{"compound": "Al1 N2 Y1", "space_group": "P3m1, no. 156", "system": "-1% biaxial strain in the (10-10) plane", "method": "MGGAC", "theoretical smallest direct gap [eV]": 3.223}